Calculated properties

- monoclinic ordered Si0.5Sn0.5 in Cm: PBEsol smallest first-neighbour distance of silicon 2.357 Å, maximum distance from Si to its first-shell neighbors 2.694 Å
- rhombohedral ordered Cd0.5Zn0.5Se in R3m, +1% biaxial strain in the (0001) plane: PET-OMAD-S+D3(BJ) (machine-learned potential) elastic strain energy 1.527 meV per atom, average in-plane stress (σxx + σyy)/2 (tensile > 0) 0.994 GPa